Calculated properties

Ge(110) with H termination away from the reaction site, reaction Si3H8(g) → Si3H7* + H* (dissociative adsorption) at two bonded surface atoms (bare Ge and bare Ge), 1.36 nm² cell by r2SCAN+rVV10 => zero-point energy correction to the activation energy from the adsorbed state -0.04 eV, ZPE contribution to the saddle-point energy relative to the separated reactants -0.02 eV, ZPE shift of the initial-state adsorption energy (before reaction) 0.02 eV, zero-point vibrational contribution to the energy of reaction, with the separated reactants as the zero of energy and the product as the final state 0.04 eV